bare (0001)-oriented slab of hexagonal La2O3, N atom (bonded to 2 C and Si, and to La of the surface; one of 2 alike) of intact adsorbed SiMe2(NMe2)2, surface concentration Γ = 0.83 nm⁻² | HSE06 ΔSCF on r2SCAN+rVV10 geometries (remark: its lab check passed, but had no case like this; a little less sure, as it converged slowly) | binding energy Eb of the nitrogen 1s level with respect to the vacuum level of the surface without adsorbates (calibrated to one measured line) 402.09 eV
fluorinated anatase TiO2(101), with 10.3 F per nm², reaction Ti(HCOO)2* + 2 F* → Ti vacancy + TiF2(HCOO)2(g) at a top Ti atom (originally bonded to 4 O and 2 F), 1.16 nm² supercell | HSE06-D3(BJ)//r2SCAN+rVV10 (remark: not checked against measurements) | ΔE_des of the etch product 3.54 eV
diffusion of the O vacancy along the (100) twin boundary in monoclinic ZrO2, charge 0 | DD-PBE0 (remark: the same calculation in r2SCAN missed its lab check; not relaxed in its magnetic state) | segregation energy referenced to the identical defect in bulk ZrO2 (negative values favor segregation) 0.03 eV
OH on unpassivated InAs(110), molecularly adsorbed at 0.64 per nm² | r2SCAN+rVV10 | Q_Bader(adsorbate), net -0.69 e | vacuum level shift upon adsorption 0.01 eV | absolute Hirshfeld spin moment of the adsorbate 0.00 Bohr magnetons
MFM capacitor at V = 0 (film: Pca21 ZrO2 (001), both electrodes: TiN (111) with Ti termination), 8 cation planes thick, rock-salt TiN strained to fit the film, abrupt single-domain model, polarization counted from cubic fluorite, with 1/2 O added for each outermost cation at its top interface, polarized toward the top interface, at the interface that the polarization points away from | r2SCAN+rVV10 (remark: not checked against measurements) | N_contacts/A for O(film)–Ti(electrode) 22.5 per nm² | minimum O(film)–Ti(electrode) interatomic distance d_min 2.08 Å | average length of interfacial contacts between O atoms of the film and Ti atoms of the electrode 2.15 Å | N_contacts/A for Zr(film)–Ti(electrode) 26.3 per nm² | minimum Zr(film)–Ti(electrode) interatomic distance d_min 2.92 Å | average length of interfacial contacts between Zr atoms of the film and Ti atoms of the electrode 3.45 Å
bare CoSi2(111), ending in a Si-Co-Si trilayer, ordered monolayer of the thiol C6H6S (R-SH → RS* + ½ H2, R = phenyl), surface density 3.28 molecules per nm², 2 in each cell | r2SCAN+rVV10 on rev-vdW-DF2 geometries (remark: not checked against measurements) | energy of reaction per attached molecule starting from the unfunctionalised substrate and the gas (negative if downhill) -1.75 eV | work function of the unfunctionalized surface 5.34 eV
INT3 of HF2⁻ attack on the Si-N bond of the Si₃N₄ cluster model SiF3-NHSiH3 in aqueous solution, 6 further explicit waters, etchant at 1 mol/L, associative path; at this point: adduct | B3LYP-D4/C-PCM | r(Si–N_leaving) 1.947 Å | new Si–O bond length 1.640 Å | bond angle between the newly attached and departing groups 88 deg
amorphous oxide of Ga and Zn in the atomic ratio 5:1, O atom (bonded to 3 Ga; 3.82 Å from the defect) at interstitial H (charge -1; as H on metal; nearest metals Zn at 1.6 Å, Ga at 1.7 Å, Ga at 3.0 Å, Ga at 3.1 Å and Ga at 3.6 Å) | HSE06 on r2SCAN geometries (remark: such values missed their lab check; a learned potential made the glass; usually not the lowest form at this charge) | ¹⁷O QCC (C_Q) 5.87 MHz
aqueous conversion of [WO2(C3H3O4)2(H2O)] (octahedral, singlet, ligand bound by 3 carboxyl O, protonated at carboxyl O ×2) to [WO2(C3H3O4)2] (octahedral, singlet, ligand bound by 4 carboxyl O, protonated at carboxyl O ×2), balanced by liquid water; ligand, in any protonation state: malonate | ωB97M-V/SMD//B3LYP-D4 with 12 explicit outer waters and a learned potential's vibrations (remark: not checked against measurements; unsure by about 10 kJ/mol; a species often fell apart among outer waters) | Gibbs energy change under standard-state conditions at 25 °C 18.0 kJ/mol
a free-standing (001) film of 6 cation layers cut from polar orthorhombic (Pca21) Hf0.5Zr0.5O2, polar axis c, Hf and Zr in alternate planes, 1×2 cell, with 2 × (OH⁻ added on the positive face and H⁺ added on the negative face), doped with 1 La for Hf and 1 interstitial H per 53 Å² cell, dopants in the middle layers | r2SCAN+rVV10 (remark: not checked against measurements; includes a lasting rearrangement of the host) | average change in bond vectors upon doping, cation layer 1 counted from the polarization-positive face 0.02 Å | average change in bond vectors upon doping, cation layer 2 counted from the polarization-positive face 0.02 Å | average change in bond vectors upon doping, cation layer 3 counted from the polarization-positive face 0.08 Å | average change in bond vectors upon doping, cation layer 4 counted from the polarization-positive face 0.29 Å | average change in bond vectors upon doping, cation layer 5 counted from the polarization-positive face 0.56 Å | average change in bond vectors upon doping, cation layer 6 counted from the polarization-positive face 0.62 Å
HfCp(NMe2)3 adsorbed on fluorinated rutile SnO2(110), with 4.7 terminal F and 4.7 bridging F per nm², coverage 0.78 per nm², intact | r2SCAN+rVV10 (remark: the gap nearly closes, so it's sensitive to the cell and method; at best metastable, as a reacted form is lower in r2SCAN+rVV10) | smallest interatomic distance between non-bonded adsorbate H and surface F atoms 2.26 Å | maximum adsorption-induced Hf–N bond length change 0.128 Å | maximum adsorption-induced Hf–C bond length change -0.078 Å | largest adsorption-induced change in C-C bond length 0.011 Å
amorphous indium gallium zinc oxide with an atomic ratio of In:Ga:Zn = 5:1:3, Zn atom (bonded to 4 O; 2.84 Å from the defect) at an O vacancy (charge +2; the missing O was bonded to 2 In and 2 Zn; nearest metals In at 2.3 Å, In at 2.5 Å, Zn at 2.5 Å, Zn at 2.7 Å and Zn at 2.8 Å) | r2SCAN (remark: not checked against measurements; a learned potential made the glass; includes a lasting rearrangement of the glass; without the cell's charged background, about 0.2 eV higher per unit of positive charge; with the core hole its sign may differ) | initial-state Zn 1s core-level binding energy shift relative to the Zn average in the defect-free film 0.34 eV | initial-state zinc 1s core-electron binding energy minus that of the same atom without the defect 0.47 eV
corundum (Al2O3), arsenic at the oxygen position (As(O)), total magnetic moment 0 μB for q = +3 and 1 μB for q = +2, metastable configuration at q = +2 | DD-r2SCAN (remark: it has rearranged away from the named sites; one charge is never the lowest (negative U); such values missed their lab check) | vertical emission energy for radiative electron capture at charge state +3 2.70 eV | optical ionization energy (vertical) for electron detrapping from charge +2 6.70 eV | vertical emission energy for radiative hole capture at charge state +2 3.45 eV | vertical optical transition energy for hole ionization at q = +3 7.44 eV
aqueous Si–N bond breaking in Si(NH2)F2–NHSiH3 (model cluster for silicon nitride) by the HO2⁻ ion without breaking its O–O bond, associative pathway, 3 additional explicit waters, etchant concentration 1 mol/L | r2SCAN-D4/SMD//B3LYP-D4 (remark: this method missed its lab check; ωB97M-V's Si-N barriers are far below those from measured etch rates) | Gibbs free energy barrier at 25 °C (largest rise from the reactants or any preceding minimum) 29.5 kJ/mol | common logarithm of the transition-state theory (TST) rate per bond per second in 1 molar etchant at 25 °C 7.6
decomposition of surface-bound HCHO to surface-bound CH2 and O on Ir(111) with 2.9 coadsorbed PF3 per nm², supercell area of 1.03 nm² | r2SCAN+rVV10//rev-vdW-DF2 (remark: the same calculation in rev-vdW-DF2 missed its lab check on clean surfaces' barriers) | reaction barrier measured from the adsorbed reactant 1.07 eV | transition-state destabilisation relative to the clean surface, both energies referenced to the gas (positive = less stable) 0.07 eV
zircon-type ZrSiO4, aluminum at the silicon position (Al(Si)), charge 0, spin 1/2, about Cs symmetry, nucleus: Si with 4 O at 1.62 to 1.63 Å, 3.55 Å from the atom with the most spin, mean of 2 alike | PBEsol on HSE06 geometries (remark: a lower, rearranged state exists; the isotropic part lacks core polarization) | ²⁹Si isotropic hyperfine coupling constant 1.86 MHz | anisotropic part b of the silicon-29 hyperfine interaction (where A∥ = a + 2b) -0.17 MHz
wurtzite GaN in P63mc, Mg on Ga's site next to a vacancy of N, net spin 0 μB at charge +2 and 1 μB at charge +1 | r2SCAN + one-dimensional multiphonon theory with HSE06 coupling (remark: one charge is never the lowest (negative U); such values missed their lab check badly, and real capture can be far faster) | direct nonradiative multiphonon hole capture cross section at T = 300 K, initial charge state +1 1.3e-19 cm²
amorphous In-Ga-Zn oxide (In:Ga:Zn = 2:3:1), O atom (bonded to 1 In and 2 Ga; 3.60 Å from the defect) at an O vacancy (charge 0; the missing O was bonded to 1 In and 2 Ga; nearest metals Ga at 1.6 Å, Ga at 1.6 Å, In at 2.3 Å, Ga at 3.5 Å and Ga at 3.8 Å) | r2SCAN (remark: not checked against measurements; a learned potential made the glass; with the core hole its sign may differ) | initial-state O 1s core-level binding energy shift relative to the O average in the defect-free film -0.21 eV | initial-state oxygen 1s core-electron binding energy minus that of the same atom without the defect 0.01 eV
Ge, sulfur–hydrogen complex (S(Ge)–H(i)), at the measured lattice, charge +1, C3v symmetry, local vibrational mode: the highest of 3, mainly a stretch of Ge-H | PBEsol (remark: the cell may be too small) | harmonic vibrational frequency (64-site supercell, single k-point) 1982 cm-1
bare Al(111) surface, Xe atom (no bond to the surface) of reacted XeF2 (split into Xe (with no bond to the surface) and 2 × F (on Al)), surface concentration Γ = 0.91 nm⁻² | r2SCAN+rVV10 (remark: other products may be lower) | z − z(top heavy atom of the adsorbate-free surface) 3.8 Å
fluorite CaF2, sodium–hydrogen complex (Na(Ca)–H(i)), charge 0, atom: Na with 1 H at 2.18 Å and 8 F at 2.20 to 2.55 Å, part of the defect | PBEsol ΔSCF on r2SCAN geometries (remark: such values missed their lab check, which had only other elements) | ΔEB(Na 1s) relative to Na_Ca (q = -1) 0.66 eV
monoclinic HfO2, barium–vacancy complex (Ba(Hf)–V(O)), O site with Hf coordination number 3 and average bond distance 2.08 Å, supercell moment 0 μB for charge 0, 1 μB for charge -1 | DD-r2SCAN (remark: the host also self-traps holes; such values missed their lab check) | vertical emission energy for radiative hole capture at charge state -1 3.77 eV | vertical optical transition energy for hole ionization at q = 0 6.54 eV
amorphous In-Ga oxide (In:Ga = 1:5), O atom (bonded to 1 In and 2 Ga; 3.31 Å from the defect) at an O vacancy holding one H (charge +1; as H on metal; the missing O was bonded to 1 In and 2 Ga; nearest metals Ga at 1.7 Å, In at 2.2 Å, Ga at 2.8 Å, Ga at 3.0 Å and Ga at 3.3 Å) | LAK on r2SCAN geometries (remark: such values missed their lab check; a learned potential made the glass; includes a lasting rearrangement of the glass; the sign means little, as η is near 1) | ¹⁷O QCC (C_Q) 4.81 MHz
AlN, iron at the aluminum position (Fe(Al)), spin magnetic moments of 4 and 5 μB in charge states +1 and 0, respectively | DD-r2SCAN (remark: such values missed their lab check) | lattice relaxation energy in charge state +1, starting from the relaxed structure of charge state 0 0.56 eV | dimensionless Huang–Rhys coupling constant S for the defect relaxing in charge state +1 from its charge 0 geometry 7.6 | effective vibrational energy ħΩ of the charge +1 state along the +1/0 configuration coordinate 62 meV | lattice relaxation energy in charge state 0, starting from the relaxed structure of charge state +1 0.63 eV | dimensionless Huang–Rhys coupling constant S for the defect relaxing in charge state 0 from its charge +1 geometry 8.1 | effective vibrational energy ħΩ of the charge 0 state along the +1/0 configuration coordinate 67 meV